When Ni at the Mo(110)/TaN(0001) coincidence interface with Ta-terminated WC-type TaN (one impurity atom per 1.05 nm², near-coincidence match of 15:14 surface cells, in-plane rotation 0.4°, misfit accommodated by straining TaN 1.4% and -0.7%) is calculated with DFT-r2SCAN (remark: this method missed its lab check; an idealized interface, with no sites tried inside the TaN; the host has moments that may be an artifact), the ΔW_sep per solute atom (Rice-Wang), solute on the TaN fracture surface, negative for embrittlement is -0.68 eV and the solute-induced change in the work of separation per unit area, with the solute left on the TaN fracture surface is -0.10 J m-2.

When a Nb dopant on an In site (NbIn) in ZB indium(III) phosphide (total magnetization (μB): 1 for q = +1, 2 for q = 0) is calculated with DFT-r2SCAN (remark: such energies were too low in their lab check), the vertical photoluminescence energy for electron capture at charge +1 is 0.45 eV, the Franck-Condon photoionization energy for electron release from charge 0 is 0.69 eV, the vertical emission energy for radiative capture of a hole by the defect in charge state 0 is 0.34 eV and the E_opt (vertical), hole photoionization to the valence band from charge +1 is 0.58 eV.

We ran PBEsol ΔSCF on HSE06 geometries on an O atom (bonded to 3 Hf at 1.95 to 2.78 Å; 2.6 Å from the defect's centre; 7.2 Å into the amorphous HfO2 from the interface) at an O vacancy (charge +2; 5.3 Å into the amorphous HfO2 from the interface) in a stack of HfO2 layer on the (001) surface of silicon (remark: atoms' shifts narrowly missed their lab check; one small model of the interface; includes a wider rearrangement of the stack; atoms move off their sites; the defect has rebonded away from its first site; not converged with the cell's size) and found that its defect-induced shift in the O 1s binding energy of the same atom is 0.59 eV and its initial-state component of the O 1s CLS vs. the same atom in the defect-free cell is 0.61 eV.

We ran DFT-HSE06 on the Si–vacancy complex (SiAl–VN) in 2H-aluminum nitride (charge +1, spin 1/2, about Cs symmetry, nucleus: Al with 4 N at 1.88 to 1.90 Å, 6.3 Å from the atom with the most spin, mean of 2 alike) (remark: the isotropic part lacks core polarization) and found that its smallest-magnitude principal component of A(²⁷Al) is 10.1 MHz, its ²⁷Al principal hyperfine constant Aii (middle in magnitude) is 10.1 MHz and its ²⁷Al principal hyperfine constant Aii (largest in magnitude) is 13.8 MHz.

We ran DFT-HSE06 on a Cr dopant on a Zr site (CrZr) in baddeleyite (zirconium dioxide) (charge -2, spin 2, about C1 symmetry, nucleus: O with 3 Zr at 2.06 to 2.18 Å, 2.8 Å from the atom with the most spin) and found that its site-projected net spin of p character (PAW sphere) is 0.009 electrons.

When the band of the antisymmetric Mo-O stretch of O bonded to Mo and Ni (one mode per cell) at the reacting site after the step MoO2Cl2 → MoO2Cl* + Cl* on clean Ni(111) surface (0.8 nm² per periodic cell) is calculated with r2SCAN+rVV10 (remark: not checked against measurements; the product may have lower forms), the surface-normal component of the infrared intensity per cell is 0.1 km/mol.

When adsorbed Ni(CH3)Cl on Al-terminated Ni2Al3(10-11) is calculated with RPBE//rev-vdW-DF2 (remark: the same calculation in rev-vdW-DF2 missed its lab check), the E_f (vs. Ni(s), CH4(g), HCl(g), H2(g)) is -1.57 eV.

We ran optB88-vdW//rev-vdW-DF2 on the reaction Ir(C2H4)2(Cp)* → Ir(C2H4)(Cp)* + C2H4* on Ir(211) precovered with 4.4 CO per nm² (1.82 nm² cell) (remark: this method puts whole depositions too far uphill; an adsorbate's ring lies on the surface, and has nearly left its metal) and found that its reaction energy relative to isolated adsorbed species, without coadsorbate interactions is -1.14 eV.

We ran DFT-HSE06 on the W–O complex (W_In–O_i) in IGZO (InGaZnO4) [P2/m, monoclinic] (ordered cation arrangement, at the In site with 6 O nearest neighbours, mean distance 2.19 Å, net magnetization 0 μB in charge state +3 and 1 μB in charge state +2, metastable structure in charge state +2) (remark: one charge is never the lowest (negative U); such values missed their lab check) and found that its 0 K emission peak width (FWHM) for capture of a VBM hole by the +2 charge state is 0.40 eV.

When Sb on Te's site in Mg3CdTe4 [P-43m] (an ordered alloy) is calculated with DD-RSH-CAM, the shortest Sb–Mg separation, defect charge 0 is 2.81 Å and the displacement of Sb from the lattice site in charge state 0 is 0.07 Å.

We ran optB88-vdW on antimony(III) telluride (Sb2Te3) [R-3m, rhombohedral] (tetradymite structure, (0001)[1-100] shear, other stresses relaxed) (remark: the same calculation in r2SCAN+rVV10 missed its lab check) and found that its τ_ideal (true shear stress, first peak) is 0.55 GPa.

We ran r2SCAN+rVV10 on r2SCAN geometries on cleavage on the (011) plane of PtSi [Pnma] (MnP-type structure, axes b < a < c, cut between atomic planes 1.03 Å apart, with Si outermost on both sides) (remark: not checked against measurements; in r2SCAN the structure is unstable, or nearly so, even before it's strained) and found that its ideal work of separation to form two surfaces relaxed with (1×1) periodicity is 3.01 J m-2, its ideal work of separation W_sep to create two unrelaxed surfaces is 3.45 J m-2 and its critical stress σc for rigid cleavage, estimated at the r²SCAN peak-stress opening is 24.6 GPa.

When the band of the symmetric C-H stretch of CH3 bonded to Hf (one mode per cell) at the reacting site after the step O-H* + Hf(MeCp)2Me(OMe) → O-Hf(MeCp)Me(OMe)* + MeCpH on α-cristobalite SiO2(101) with 4.9 single silanols per nm² (1.6 nm² cell) is calculated with r2SCAN+rVV10 (remark: not checked against measurements; the product may have lower forms), the surface-normal component of the infrared intensity per cell is 0.0 km/mol.

We ran RPBE//rev-vdW-DF2 on SiH3I* dissociation to SiH3* + I* over Si-terminated HfSi(210) (lattice constants b < c < a) (remark: it probably has a faster way to split; no saddle was found on the path) and found that its forward barrier on the proposed reaction coordinate, measured from the adsorbed reactant is 0.00 eV and its barrier along the proposed path, relative to the gas-phase reactant is -0.97 eV.

When a Zn atom (bonded to 4 O; 3.90 Å from the defect) at interstitial H (charge -1; as H on metal; nearest metals Zn at 1.7 Å, Zn at 1.7 Å, Zn at 2.6 Å, In at 2.6 Å and In at 3.3 Å) in amorphous ternary oxide containing indium and zinc in a mole ratio of 1 to 5 is calculated with HSE06 on r2SCAN geometries (remark: such values missed their lab check; a learned potential made the glass; usually not the lowest form at this charge), the ⁶⁷Zn NMR quadrupolar coupling parameter C_Q is 21.0 MHz.

When a Pt dopant on a Hf site (PtHf) in ordered Hf0.5Zr0.5O2 [Pc, monoclinic] (polar orthorhombic phase, Hf and Zr in alternate (001) planes, charge +1, spin 1/2, about C1 symmetry, nucleus: Zr with 7 O at 2.01 to 2.38 Å, 2.38 Å from the atom with the most spin) is calculated with DFT-HSE06 (remark: hardly checked against measurements for such a metal; the isotropic part is numerically unsure by about 3 MHz; the isotropic part lacks core polarization), the isotropic hyperfine parameter a for zirconium-91 is 6.12 MHz.